Calculated properties

DFT-r2SCAN run on VWAgPt [Pmmm, no. 47] finished: formation energy per atom = 0.2 eV per atom
DFT-PBEsol run on FeNi2Te4 [C2/m, no. 12], +2% (001) biaxial strain finished: near-Fermi-level density of states (DOS, window half-width ≈ 0.2 eV) = 0.853 states/eV per atom, E_strain = 8.364 meV atom⁻¹, half-trace of the in-plane stress tensor (compression negative) = 3.373 GPa